Formula & Space group & System & Method & Remark & Result \\
\hline
ZrHfSe2Te2 & P2/m, No. 10 & - & HSE12 & doubtful & calculated bandgap energy 0.37 eV \\
Sn3S2Se & Immm & - & optB88-vdW & - & formation enthalpy -0.61 eV/atom \\
YbOCl & R-3m & at 6 GPa & rVV10 & doubtful: two programs disagree under rVV10; without LO-TO splitting & highest phonon wavenumber at q = 0 (without LO–TO splitting) 459 cm-1 \\
Hf2V3Cr & R-3m, No. 166 & - & PBEsol & - & volume per atom 15.3 Å3/atom \\
K2ThI2Br4 & C2/m, No. 12 & - & LAK & doubtful: it includes the strain energy of another functional's geometry & mixing energy relative to K2ThI6 and K2ThBr6 in the P-31m structure -0.595 meV/atom \\
IrBiTe & Pca2_1, No. 29 & - & LDA & doubtful: it includes the strain energy of another functional's geometry & formation enthalpy -0.24 eV/atom \\
In3GaP3Sb & Pm, No. 6 & - & AM05 & - & volume per atom 26.3 Å3/atom \\
HfZr3In2 & P-3m1, No. 164 & - & PET-OMat-S (machine-learned potential) & without LO-TO splitting & highest phonon wavenumber at q = 0 (without LO–TO splitting) 192 cm-1 \\
Ti4Co7Ni & P2/m, No. 10 & at p = 20 GPa & OFR2 & - & calculated bandgap energy 0.00 eV \\
Hf2VRh9 & P-3m1, No. 164 & - & HISS & - & near-Fermi-level density of states (DOS, window half-width ≈ 0.4 eV) 0.435 states/eV per atom; mixing energy relative to VRh3 and HfRh3 in the Pm-3m structure 15.44 meV/atom \\
MnPd5 & P-62m, No. 189 & - & TM & not the ground state & total magnetic moment per atom 0.88 μB per atom \\
MgHg2WN4 & I-42m, No. 121 & - & HSE06 & - & calculated bandgap energy 1.14 eV \\